Simulation summary

crystal; space group; functional; remark; minimum atomic pair distance r_min [Å]
monoclinic Sc4YN5; C2/m; DFT-PBE; -; 2.200
HfTiO4; P21; DFT-PBEsol; -; 1.883
Ni2GeSi; P21; DFT-PBEsol; -; 2.335
monoclinic NiRuMo; C2/m; DFT-r2SCAN; -; 2.566
monoclinic GeSiO4; C2; DFT-r2SCAN; -; 1.611
monoclinic TiZrO4; Pc; DFT-PBE; -; 1.840
monoclinic In5P3As2; Cm; DFT-PBE; -; 2.582
In2Al2S5O; C2; DFT-PBEsol; -; 2.046
monoclinic V2Mn2O7; C2/m; DFT-PBEsol; -; 1.732
GaAl3PAs3; Cm; DFT-PBE; -; 2.393
monoclinic ZnCd3S2Se2; Cm; DFT-PBEsol; -; 2.336
monoclinic Al4RuOs; C2/m; DFT-PBEsol; -; 2.587
monoclinic InAl3N4; Cm; DFT-r2SCAN; -; 1.853
BaSbCl; Cc; DFT-PBE; doubtful: the cells may differ in a second way, such as a distortion that only some of them made, so their differences needn't come from the stated change; 2.823
HfSnO4; P21/m; DFT-PBEsol; -; 2.015
monoclinic Nb2Ta2CN3; C2/m; DFT-PBEsol; -; 2.181
monoclinic Al4GaAs5; Cm; DFT-r2SCAN; -; 2.456
monoclinic InAlSc4N6; C2/m; DFT-PBEsol; -; 2.068
monoclinic Si2GeN4; P2_1/m; DFT (LDA); -; 1.720
monoclinic NbSb2; C2/m; DFT-PBEsol; -; 2.793
monoclinic SnCu2S3; Cc; DFT (LDA); -; 2.238
monoclinic TiHfSi2; P2_1/m; DFT-PBEsol; -; 2.405
Rh2Al9; P21/c; DFT-PBEsol; -; 2.445
CaYAgGe; C2/m; DFT-PBE; -; 2.704